First-principles data

Calculations on monoclinic CsNb3O8 in P21/m, No. 11 with HSE yield a V/N of 17.5 Å^3/atom.